Hf2ZrS4Te2 in C2/m, sheet, 1 layer; r²SCAN; ionization energy 5.9 eV
BiSb5Te9 in No. 8, ultrathin sheet, 1 monolayer; PBEsol+D3(BJ); ionization energy 5.0 eV
AlGaAs2(010) slab in No. 8, 6.0 Å thick; LDA; ionization energy 5.6 eV
SnO in Pmn21, sheet, 4 layers; r²SCAN; ionization energy 5.2 eV; vs expt.: SnO (P4/nmm): ionisation energy = 4.65 eV (film, p-type, measured in air, photoelectron spectroscopy in air)
In3NPSb(11-20) slab in No. 156, 8.1 Å thick; GGA-PBEsol; ionization energy 4.6 eV
SrCaSTe(11-20) slab in No. 160, 6.6 Å thick; PW91; ionization energy 3.6 eV
Al5InTe3Se3, ultrathin sheet; GGA-PBEsol (remark: doubtful); ionization energy 5.4 eV
InAl2PAs2(100) slab in No. 119, 4.1 Å thick; LDA; ionization energy 5.5 eV
tetragonal YOF in P4/nmm, (100) surface, 5.7 Å film; LDA; ionization energy 5.0 eV
InGaSe2 in No. 156, ultrathin sheet, 2-layer; PBE+D3; ionization energy 5.7 eV
ZnWO4(001) slab in No. 13, 4.9 Å thick; HSE06@PBE; ionization energy 9.1 eV
Li3SbO4(100) slab in No. 139, 8.3 Å thick; LDA; ionization energy 6.3 eV
Sn2SSe3, ultrathin sheet; HSE03 (remark: doubtful); ionization energy 6.6 eV
Al5P2As3 in I-4m2, (100) surface, 7.9 Å film; HSE; ionization energy 6.0 eV
hexagonal GeO2(0001) slab, 7.5 Å thick; LDA; ionization energy 8.5 eV
alpha-KHF2(100) slab in No. 140, 14.0 Å thick; r²SCAN; ionization energy 8.7 eV
Sb2SSeTe, neutral vacant Te site (6-fold site) in a sheet, 20-atom supercell; MS2 (remark: doubtful); ionization energy 5.1 eV
Mg3STe2(11-20) slab in No. 156, 10.9 Å thick; HSE06@PBE; ionization energy 6.2 eV
In2GaAl2As5 in R3m, (11-20) surface, 4.1 Å film; LDA; ionization energy 5.5 eV
AgCuAs2S2(100) slab in No. 31, 5.8 Å thick; r²SCAN; ionization energy 5.2 eV
W2MoS3Se3, ultrathin sheet; HSE (remark: doubtful); ionization energy 5.7 eV
Ge2N2O in Cmc21, (010) surface, 11.6 Å film; HSE06@PBE; ionization energy 7.5 eV
zinc-blende CdSe in F-43m, (110) surface, 4.4 Å film; r²SCAN; ionization energy 6.0 eV; vs expt.: CdSe (phase not stated): ionisation energy = 6.62 eV (single crystal, (110) face, 1x1 surface)
Ga3AlAs3Sb(010) slab in No. 8, 6.1 Å thick; HSE06@PBE; ionization energy 5.3 eV
MgCdCl4, ultrathin sheet; HSE06@PBE; ionization energy 8.8 eV
MoSeTe in P-3m1, sheet, 1 layer; r2SCAN+D3(BJ) (remark: doubtful); ionization energy 4.9 eV
RbSO2F(001) slab in No. 11, 20.4 Å thick; GGA-PBEsol; ionization energy 6.3 eV
ZnSiPAs in R3m, (11-20) surface, 3.9 Å film; GGA-PBE; ionization energy 4.9 eV
CuInSSe(010) slab in No. 9, 8.1 Å thick; revPBE+D3(BJ); ionization energy 4.9 eV
WMoSe3Te in No. 26, ultrathin sheet, 1 monolayer; optB88-vdW (remark: doubtful); ionization energy 5.4 eV
Nb2AsP in Pc, (010) surface, 14.3 Å film; GGA-PBE; ionization energy 4.1 eV
InAs, (110) film, about 9 Å thick, with Sb for the outermost As; PBE+D3(BJ); ionization energy 4.4 eV